VCoAl2 (P4/mmm)
functional: r²SCAN
nearest-neighbour bond length d(Co–Al): 2.43 angstrom
nearest-neighbour bond length d(V–Al): 2.71 angstrom

La₂Co₄Ge₃P (P4mm, tetragonal)
functional: r²SCAN
nearest-neighbour bond length d(Co–P): 2.25 angstrom
nearest-neighbour bond length d(Co–Ge): 2.32 angstrom
nearest-neighbour bond length d(La–Co): 3.13 angstrom
nearest-neighbour bond length d(La–Ge): 3.21 angstrom